Computed values

Calculations on NbZn$_2$Tl (P4/mmm) with GGA-PBEsol yield a bulk modulus of 125 GPa. Calculations on ZrTe (P$\bar{6}$m2) with v2-sregTM yield a density of states within about 0.2 eV of the Fermi level of 0.158 states/eV per atom and a mean Fermi velocity of 2.635 10⁵ m/s. Calculations on WPtTe$_4$ (P2/m) with GGA-PBEsol (remark: doubtful: it includes the strain energy of another functional's geometry) yield a formation energy of -0.08 eV/atom. Calculations on LaZn$_3$Al (I4mm) (uniaxially strained by +1.6% along [110]) with WC yield a density of states within about 0.2 eV of the Fermi level of 0.442 states/eV per atom, an energy relative to the unstrained cell of 1.757 meV/atom and a uniaxial stress, positive in tension of 1.675 GPa. Calculations on ordered PbZr$_{0.5}$Hf$_{0.5}$O$_3$ (P4mm) with LDA yield a hole mass (harmonic mean over directions) of 0.538 m_e. With r²SCAN+rVV10, we obtain for C$_2$H$_{10}$BN (P2$_1$/c) (at p = 1.5 GPa) (remark: doubtful) a hole mass (harmonic mean over directions) of 2.710 m_e. Calculations on VFeGaC (P$\bar{3}$m1) with GGA-PBEsol yield a shear modulus (Hill average) of 105.1 GPa, a Young's modulus (Hill average) of 267.7 GPa, an elastic constant C11 of 321.4 GPa, an elastic constant C12 of 123.1 GPa, an elastic constant C13 of 140.6 GPa and an elastic constant C33 of 322.4 GPa. Calculations on K$_3$MnCl$_5$ (I4/mcm) with HSE yield a shear modulus (Hill average) of 7.01 GPa, a Young's modulus (Hill average) of 17.93 GPa, an elastic constant C11 of 19.96 GPa, an elastic constant C12 of 7.88 GPa, an elastic constant C13 of 11.28 GPa and an elastic constant C33 of 22.43 GPa. With PET-MAD-S 1.6 (machine-learned potential), we obtain for CaYAg$_2$Sn$_2$ (P$\bar{3}$m1) a shear modulus (Hill average) of 33.75 GPa, a Young's modulus (Hill average) of 83.44 GPa, an elastic constant C11 of 136.7 GPa, an elastic constant C12 of 44.67 GPa, an elastic constant C13 of 27.53 GPa and an elastic constant C33 of 55.19 GPa. With GGA-PBEsol, we obtain for UIrPb2 (Immm) a calculated band gap of 0.00 eV. Calculations on Ag2CuSiSe4 (I-42m) with r²SCAN yield a volume of 23.3 Å³/atom. Calculations on Ca3CoO (Pm-3m) with r²SCAN yield a bulk modulus of 51 GPa.